First-principles data

At the r2SCAN with spin–orbit coupling level, electrons in B2AsP (I-42d) shows a Seebeck coefficient at 600 K (doping 1e+18 per cm³) of -598 μV/K, a Seebeck coefficient at 600 K (doping 1e+19 per cm³) of -402 μV/K, a Seebeck coefficient at 600 K (doping 1e+20 per cm³) of -217 μV/K and a Seebeck coefficient at 600 K (doping 1e+21 per cm³) of -79 μV/K.